DFT results

We ran r²SCAN+rVV10 on the (111) surface of Ni6In2N (Fm-3m) (13.0 Å film) and found that its work function φ is 4.92 eV.
We ran DFT (PBEsol) on a (001) film of Y5InTe4 (about 9 Å thick (on the ordered crystal's own axes)) and found that its work function φ is 3.29 eV.
We ran r²SCAN+rVV10 on an atomically thin sheet of monoclinic Nb₄GeSe₈ (C2/m, monoclinic) (1 layer) and found that its work function φ is 5.67 eV.
We ran hybrid DFT (HSE06) on the (110) surface of PtNiAl2 (Fm-3m) (6.3 Å film) (remark: doubtful) and found that its work function φ is 4.86 eV.
We ran DFT (PBEsol) on the (11-20) surface of Ba2N (R-3m) (9.9 Å film) and found that its work function φ is 2.18 eV.
We ran DFT (r2SCAN) on a (010)-oriented orthorhombic BaPtNiAl₅ surface (Imm2, orthorhombic) (14.4 Å film) and found that its work function φ is 3.40 eV.
When a (101)-oriented tetragonal CuAl₂Se₄ surface (I4̄2m, tetragonal) (14.3 Å film) is calculated with DFT (PBEsol), the work function φ is 5.74 eV.
We ran r²SCAN+SOC on a (010)-oriented orthorhombic Y₆PdCu₅ surface (Cmmm, orthorhombic) (7.3 Å film) and found that its work function φ is 3.22 eV.